First-principles data

Calculations on BaCaMg2Si2 in P-3m1 with DFT (r2SCAN) (remark: metallic, and in good metals electrons carry most of the heat) yield a K/G of 1.35, a longitudinal wave velocity of 5.42 km/s, a shear sound velocity of 3.31 km/s, an average sound speed v_avg of 3.66 km/s, a Debye temperature TD of 367 K and a minimum lattice thermal conductivity κ_min of 0.76 W m-1 K-1. Calculations on orthorhombic La2WO6 in Pmn21 with DFT (r2SCAN) yield a K/G of 2.61, a longitudinal wave velocity of 5.34 km/s, a shear sound velocity of 2.69 km/s, an average sound speed v_avg of 3.02 km/s, a Debye temperature TD of 363 K and a minimum lattice thermal conductivity κ_min of 0.98 W m-1 K-1. With r²SCAN+rVV10, we obtain for tetragonal ordered Hg0.75Zn0.25Te in I-42m a K/G of 2.91, a longitudinal wave velocity of 2.98 km/s, a shear sound velocity of 1.45 km/s, an average sound speed v_avg of 1.63 km/s, a Debye temperature TD of 151 K and a minimum lattice thermal conductivity κ_min of 0.32 W m-1 K-1. Calculations on orthorhombic Sr3In2GeSi in Imm2 with DFT (r2SCAN) (remark: metallic, and in good metals electrons carry most of the heat) yield a K/G of 1.43, a longitudinal wave velocity of 4.17 km/s, a shear sound velocity of 2.51 km/s, an average sound speed v_avg of 2.78 km/s, a Debye temperature TD of 265 K and a minimum lattice thermal conductivity κ_min of 0.52 W m-1 K-1. Calculations on tetragonal Sc2MgZrC in P4/mmm with DFT (r2SCAN) (remark: metallic, and in good metals electrons carry most of the heat) yield a K/G of 1.33, a longitudinal wave velocity of 7.32 km/s, a shear sound velocity of 4.49 km/s, an average sound speed v_avg of 4.96 km/s, a Debye temperature TD of 549 K and a minimum lattice thermal conductivity κ_min of 1.3 W m-1 K-1. With DFT (r2SCAN), we obtain for tetragonal Ca2LaAg3 in P4/mmm (remark: metallic, and in good metals electrons carry most of the heat) a K/G of 2.58, a longitudinal wave velocity of 3.34 km/s, a shear sound velocity of 1.69 km/s, an average sound speed v_avg of 1.89 km/s, a Debye temperature TD of 191 K and a minimum lattice thermal conductivity κ_min of 0.43 W m-1 K-1. Calculations on tetragonal BaNiSe2 in P4/nmm with DFT (r2SCAN) yield a K/G of 1.94, a longitudinal wave velocity of 3.56 km/s, a shear sound velocity of 1.97 km/s, an average sound speed v_avg of 2.19 km/s, a Debye temperature TD of 223 K and a minimum lattice thermal conductivity κ_min of 0.49 W m-1 K-1. With DFT (r2SCAN), we obtain for orthorhombic BaCu(CO3)F2 in Pbcm a K/G of 1.95, a longitudinal wave velocity of 4.89 km/s, a shear sound velocity of 2.70 km/s, an average sound speed v_avg of 3.01 km/s, a Debye temperature TD of 386 K and a minimum lattice thermal conductivity κ_min of 1.1 W m-1 K-1.